Computed values

Crystal  Space group  Method  Result
SrAgSb2  Pnma, orthorhombic  r2SCAN+rVV10  number of electrons in occupied 4d states per Ag atom 9.8; mean energy of the filled silver 4d states measured from the Fermi level -4.78 eV; number of electrons in occupied 5s states per Sb atom 1.8; mean energy of the filled antimony 5s states measured from the Fermi level -9.00 eV; number of electrons in occupied 5p states per Sb atom 3.9; mean energy of the filled antimony 5p states measured from the Fermi level -2.19 eV
K3ZnNi2F9  P4/mmm  r2SCAN+U  VB1–VB2 splitting in the spin channel of the VBM 0.33 eV
CaSeO3·6H2O  R3, rhombohedral  hybrid DFT (HSE06)  theoretical minimum direct band gap 6.75 eV; theoretical energy gap including spin-orbit interaction 6.71 eV
NbW6Mo3  P21/m, monoclinic  DFT (r2SCAN)  ρ × λ (worst axis) 9.76 ×10⁻¹⁶ Ω m²